TiPt2Au (P4/mmm) / r²SCAN / plasma energy: 4.35 eV / square root of the mean-square Fermi velocity: 5.49 ×10⁵ m/s / ρλ: 15.2 ×10⁻¹⁶ Ω m² / minimum plasma frequency: 3.50 eV / largest principal plasma frequency: 4.72 eV / figure of merit ρλ along the optimal transport axis: 12.6 ×10⁻¹⁶ Ω m²
La4N2Se2S (C2/m) / r²SCAN / volume: 25 Å^3/atom
K2ScPaSe4 (P2/m) / r2SCAN+rVV10 / N(E_F) including spin-orbit coupling: 0.44 per eV per atom
Ba2Ag4Zn3Sn (P-4m2) / r²SCAN / unscreened Drude ħω_p: 3.70 eV / smallest eigenvalue of the unscreened plasma frequency tensor: 2.82 eV / lowest plasmon energy ħω_pl: 8.38 eV / Q_LSP (−ε′/ε″) at 633 nm: 0.93 / α_s (opaque sample): 30 % / visible light transmittance of a 10 nm film: 29 %
Sc2Ni2Ga (Immm) / r²SCAN / V_zz at the Sc nucleus: 1.62 ×10²¹ V/m² / EFG asymmetry parameter η at the Sc site: 0.45 / size of the Sc NMR quadrupolar coupling C_Q: 8.63 MHz / highest nuclear quadrupole resonance frequency of scandium: 1.81 MHz / V_zz at the Ni nucleus: 5.87 ×10²¹ V/m² / EFG asymmetry parameter η at the Ni site: 0.09
Pd2InTe3 (P-3m1) / r2SCAN+rVV10 / Fermi-level DOS projected onto Pd 4d orbitals (per eV per Pd atom): 0.29 / Fermi-level DOS projected onto In 5s orbitals (per eV per In atom): 0.12 / Fermi-level DOS projected onto In 5p orbitals (per eV per In atom): 0.33 / Fermi-level DOS projected onto Te 5s orbitals (per eV per Te atom): 0.046 / Fermi-level DOS projected onto Te 5p orbitals (per eV per Te atom): 0.36
Cs3NaCe3Te8 (R-3m) / r2SCAN+rVV10 / volume: 42 Å^3/atom
YHfGe4 (Amm2) / r²SCAN / spectral extent of optical hyperbolicity: 0.00 eV / average interband ε₂ between 800 and 2500 nm: 38
C38H30Ge2O2Pt (P-1) / HSE06 / calculated minimum direct band gap: 2.36 eV / calculated band gap in the presence of spin-orbit coupling: 2.33 eV / calculated lowest direct bandgap including spin-orbit interaction: 2.38 eV
Fe2NiAl (P4/mmm) / r²SCAN / imaginary dielectric function ε_2 (interband only) at 3 eV: 12 / imaginary dielectric function ε_2 (interband only) at 5 eV: 6.6
Am3SbO7 (P-1) / r²SCAN / total spin moment M_spin with spin–orbit coupling (SOC): 17.51 μB per formula unit
Tl2OsI2Br4 (C2/m) / r2SCAN+rVV10 / ΔE_f: -0.5 eV/atom